compound, case, functional, remark, result
alpha-quartz SiO2, "P dopant on an O site, spin state with total moment 0 μB for defect charge +5 and 1 μB for defect charge +4", HISS, it has rearranged away from the named sites; an unsure charge correction; one vibration describes it poorly; such values missed their lab check, "Huang Rhys factor (charge +5, from the geometry of charge +4) 40; effective phonon energy (charge +5, along the +5/+4 configuration coordinate) 41 meV; Huang Rhys factor (charge +4, from the geometry of charge +5) 130; effective phonon energy (charge +4, along the +5/+4 configuration coordinate) 23 meV; emission width at 0 K (electron capture at charge +5) 0.68 eV"
monoclinic HfO2, "C dopant on an O site, on O bonded to 3 Hf at 2.08 Å on average, magnetization 1 μB per cell at charge +5 and 0 μB per cell at charge +4", HISS, it has rearranged away from the named sites; one charge is never the lowest (negative U); one vibration describes it poorly; such values missed their lab check, "Huang Rhys factor (charge +5, from the geometry of charge +4) 70; effective phonon energy (charge +5, along the +5/+4 configuration coordinate) 39 meV; Huang Rhys factor (charge +4, from the geometry of charge +5) 71; effective phonon energy (charge +4, along the +5/+4 configuration coordinate) 43 meV"